CoSn₃F₃ (Pm-3m, cubic), element: Sn by r²SCAN+rVV10, harmonic → lowest zone-centre optical mode frequency calculated with r2SCAN (negative if imaginary) -102 cm⁻¹, highest q = 0 phonon frequency from the analytic part of the r2SCAN dynamical matrix 333 cm⁻¹, lowest cell-doubling phonon frequency (r2SCAN, negative if imaginary) -70 cm⁻¹, r²SCAN minimum phonon frequency (negative if imaginary, otherwise set to 0) -102 cm⁻¹, r²SCAN maximum phonon frequency ω_max 347 cm⁻¹